DFT results

(10-10) face of α-quartz SiO2 carrying 7.6 vicinal silanol groups per nm², etch step (*O)3Si(OH) + H2O(g) → (*O)2Si(OH)2 + *OH (H2O breaking the Si-O back bond, with a neighbouring group of the surface as the proton's relay), computational cell spanning 1.31 nm² in the surface plane by r2SCAN+rVV10 (remark: not checked against measurements) -> initial-state adsorption energy Ead (negative for binding) -0.66 eV, E(product) − E(separated reactants) 1.30 eV, energy of reaction from isolated reactants to product at the most favorable site sampled -0.13 eV
H-terminated Si(111), reaction SnH4(g) + H* → SnH3* + H2(g) (exchange with a surface group; the molecule's Sn atom gives one of its own H atoms to the leaving group, and takes the surface's) at a surface Si atom, calculated in a cell of 1.15 square nanometers by HSE06-D3(BJ)//r2SCAN+rVV10 (remark: not checked against measurements) -> reactant Ead (negative for exothermic adsorption) -0.25 eV, energy of the separated products relative to the separated reactants -0.64 eV, energy of the adsorbed products relative to the separated reactants, prior to desorption -0.64 eV, volatile by-product desorption energy 0.00 eV